{"compound": "Ti6Mo2Cu3Ni", "space_group": "I4mm, #107", "method": "EAM (force field)", "remark": "doubtful: the cell and its end members may not have kept one structure", "energy relative to the composition-weighted average of Ti3MoCu2 and Ti3MoNi2 in their P4/mmm forms [meV atom⁻¹]": 0.396}
{"compound": "Ti6Mo2CuNi3", "space_group": "I4mm, #107", "method": "HSE06", "remark": "doubtful: the cell and its end members may not have kept one structure", "energy relative to the composition-weighted average of Ti3MoCu2 and Ti3MoNi2 in their P4/mmm forms [meV atom⁻¹]": 5.102}
{"compound": "Ti3MoCuNi", "space_group": "I4/mmm, #139", "method": "MS-B86bl", "remark": "doubtful: it includes the strain energy of another functional's geometry", "energy relative to the composition-weighted average of Ti3MoCu2 and Ti3MoNi2 in their P4/mmm forms [meV atom⁻¹]": 4.462}